Simulation summary

formula	symmetry	case	method	remark	substitution energy [eV]
orthorhombic TiIrSi	Pnma, No. 62	substitutional Sc impurity at the Ti site (ScTi), on 1 of 8 sublattice sites	HSE06	doubtful: the cells may differ in a second way, such as a distortion that only some of them made, so their differences needn't come from the stated change	-0.58
monoclinic Cd8S4SeTe3	Pm, No. 6	substitutional As impurity at the S site (AsS) (site 2 of 4), on 1 of 8 sublattice sites	HSE06	-	2.20
monoclinic Ta2Nb4As3P3	C2, No. 5	substitutional Si impurity at the P site (SiP) (next to 3 Nb and 3 Ta), on 1 of 9 sublattice sites	PET-OMAD-S+D3(BJ) (machine-learned potential)	-	1.39
VMnRuCo	F-43m	W substituting for Mn, 1 in 8	r2SCAN	doubtful: the cells may be in different spin or electronic states, so their differences needn't come from the stated change	0.71
hexagonal Sb2Te	-	Lu substituting for Sb (site 1 of 3), 1 in 24	optB88-vdW	doubtful: it includes the strain energy of another functional's geometry	-1.09
rhombohedral In3Ga4P3As4	R3m, No. 160	substitutional Cd impurity at the In site (CdIn) (next to 4 As), on 1 of 9 sublattice sites	SevenNet-0 (machine-learned potential)	-	0.26
rhombohedral tantalum(IV) sulfide (TaS2)	R-3m, No. 166	substitutional Sc impurity at the Ta site (ScTa), on 1 of 8 sublattice sites	rVV10	-	-1.88
La6SbTe3S2	C2/m	Se substituting for S, 1 in 6	PBEsol	-	0.35
InGaN2	Pm	Si substituting for Ga (site 2 of 3), 1 in 6	PBEsol	-	-0.81
Be2Zn2STe3	P-4m2	Au substituting for Be, 1 in 8	r2SCAN	-	1.55
A15 V3Pd	Pm-3n, No. 223	substitutional Fe impurity at the Pd site (Fe_Pd), on 1 of 8 sublattice sites	r2SCAN	-	0.12
Ti4TaN4	I4/m	Hf substituting for Ti, 1 in 16	PBEsol	-	0.40
hexagonal LaPdGa	P-6m2, No. 187	substitutional In impurity at the Ga site (InGa), on 1 of 12 sublattice sites	r2SCAN	-	0.33
tetragonal Ba2IrPt3Ge4	P-4m2, No. 115	substitutional Sr impurity at the Ba site (SrBa), on 1 of 8 sublattice sites	PBEsol	-	-0.23
tetragonal Sc3Cu2Zn	P4/mmm, No. 123	substitutional Sn impurity at the Zn site (SnZn), on 1 of 4 sublattice sites	r2SCAN	-	-0.59
monoclinic NbWV2O8	Cm, No. 8	substitutional F impurity at the O site (F_O) (site 4 of 8), on 1 of 24 sublattice sites	PBEsol	-	0.62
K2NiF4-type Ca2SiO4	I4/mmm	S substituting for O (next to 2 Si), 1 in 20	MACE-MPA-0 (machine-learned potential)	-	6.44
rhombohedral Ni3Cu3S8	R-3m, No. 166	substitutional Au impurity at the Cu site (AuCu) (6-fold site), on 1 of 6 sublattice sites	WC	doubtful: it includes the strain energy of another functional's geometry	0.69
PtAgCu2	P4/mmm	Ni substituting for Ag, 1 in 8	PBEsol	-	0.41
rhombohedral MnGa	R-3m, No. 166	substitutional Hg impurity at the Ga site (HgGa) (site 2 of 3), on 1 of 13 sublattice sites	PET-OMat-S (machine-learned potential)	-	1.19
1T-niobium diselenide	-	substitutional Zn impurity at the Nb site (ZnNb), on 1 of 9 sublattice sites	HSE06	doubtful: it includes the strain energy of another functional's geometry	2.32
tetragonal CoAlGe	P4/nmm, No. 129	substitutional Si impurity at the Ge site (SiGe), on 1 of 8 sublattice sites	LDA	doubtful: it includes the strain energy of another functional's geometry	-0.40
orthorhombic CaGe2O5	-	substitutional Sn impurity at the Ca site (SnCa), on 1 of 4 sublattice sites	PBEsol	-	5.30
L12 MnNi3	-	substitutional Re impurity at the Ni site (ReNi), on 1 of 24 sublattice sites	r2SCAN	doubtful: it includes the strain energy of another functional's geometry	1.07